We ran r2SCAN meta-GGA on a (01$\bar{1}$5) slab of Fe$_{2}$Co$_{2}$Ge (R$\bar{3}$m) and found that its surface energy is 1.98 J/m².
We ran r2SCAN meta-GGA on ScZr4N4 (I4/m) and found that its density is 6.41 g/cm³, its energy above competing phases is 44 meV/atom, its cohesive energy is 6.88 eV/atom and its states at Fermi level is 0.37 per eV per atom.
When Fe$_{3}$Ga$_{4}$ (C2/m) is calculated with r2SCAN meta-GGA, the shear modulus is 66 GPa and the Young's modulus is 169 GPa.
When Ni$_{7}$PtSi$_{8}$ (P$\bar{1}$) is calculated with r²SCAN, for the best-conducting or the mean polarisation (remark: above a zero of ε1 at 1.26 eV that is too damped to count), the energy of the lowest plasmon for the best-conducting or the mean polarisation is 20.29 eV.
When Na2ZnSiO4 (Pc) is calculated with TASK, the calculated band gap is 5.64 eV.
We ran r²SCANh on Zn$_{5}$TeSe$_{4}$ (I$\bar{4}$) and found that its calculated least direct gap is 2.38 eV, its calculated band gap with spin-orbit coupling is 2.21 eV, its density is 5.37 g/cm³ and its energy above competing phases is 12 meV/atom.
When NiAs-type MgPo is calculated with r2SCAN meta-GGA, the density is 6.69 g/cm³. Measurements on MgPo (P63/mmc) find a density of 6.7 g/cm³ (NiAs type, calculated from lattice parameters).
When Sc$_{2}$Zn$_{15}$Al$_{2}$ (R$\bar{3}$m) is calculated with r2SCAN meta-GGA, the volume is 15.1 Å³ per atom.
When ZnInAsTe (R3m) is calculated with r²SCAN+rVV10, the lattice thermal conductivity in its best direction at 300 K by the Boltzmann equation in r2SCAN is 13.23 W/(m K).
When Sr$_{3}$P$_{4}$ (Fdd2) is calculated with r2SCAN meta-GGA, the net moment is 0.00 μB per atom.
We ran PBEsol, harmonic on Tl2MnSnTe4 (I-42m) and found that its lowest optical phonon at Γ (negative if imaginary) by PBEsol is 26 cm⁻¹, its highest phonon at Γ without the LO shift by PBEsol is 195 cm⁻¹, its lowest phonon among the waves that double the cell (negative if imaginary) by PBEsol is 19 cm⁻¹, its most imaginary phonon (negative, or 0 if there is none) by PBEsol is 0 cm⁻¹, its top of the phonon spectrum by PBEsol is 197 cm⁻¹ and its mean phonon frequency by PBEsol is 85 cm⁻¹.
We ran AMSET without the carriers' screening of phonons (r²SCAN's bands fitted to HSE06's, with spin-orbit coupling) on CdSnP$_{2}$ chalcopyrite and found that its Seebeck coefficient with 10¹⁹ electrons per cm³ at 900 K by AMSET is -174 μV/K, its rate at which polar phonons scatter electrons in the pure crystal at 900 K is 31.4 per ps, its share of polar phonons in the pure crystal's scattering of electrons at 900 K is 89 % and its conductivity with 10¹⁹ electrons per cm³ at 900 K by AMSET is 360 S/cm.
We ran PBE0, of the electrons alone, at long wavelengths on scheelite-type LiBiF$_{4}$ and found that its birefringence is 0.076 and its refractive index is 1.633.
When RbLaNb$_{2}$O$_{7}$ (Imma) is calculated with r²SCAN+rVV10, the volume is 15.1 Å³ per atom.
When Cd4ZnO5 (I-4) is calculated with r2SCAN meta-GGA, the lattice thermal conductivity along a at 300 K by the Boltzmann equation in r2SCAN is 8.01 W/(m K), the lattice thermal conductivity along b at 300 K by the Boltzmann equation in r2SCAN is 8.01 W/(m K), the lattice thermal conductivity along c at 300 K by the Boltzmann equation in r2SCAN is 7.49 W/(m K), the free path beyond which half of the heat is carried at 300 K by the Boltzmann equation in r2SCAN is 59.9 nm, the mean lattice thermal conductivity with one isotope of each element at 300 K by the Boltzmann equation in r2SCAN is 8.00 W/(m K) and the share of the heat-carrying phonons' scattering that is by four-phonon collisions in r2SCAN at 300 K is 14.4 %.
When CuCdAlTe$_{3}$ (C222$_{1}$) is calculated with HSE06 hybrid DFT, the energy of formation is -0.53 eV per atom.